First-principles data

Task: estimate the PBE+D3 result for Al2NP [R3m, No. 160].
Answer: E_form -0.76 eV atom⁻¹